| Crystal | Case | Functional | Remark | Isotropic part of the 67Zn hyperfine tensor at the atom with the largest spin, charge state +2 [MHz] |
|---|---|---|---|---|
| interstitial In near the interface of amorphous Al2O3 on amorphous InGaZn4O7 | 0.7 Å into the amorphous InGaZn4O7 from interface 2, bonded to 5 O at charge +3, bonded to 5 O at charge +1 | HSE06 | one site in one model; the defect moves or rebonds away from this site; this method missed its lab check | 628.2 |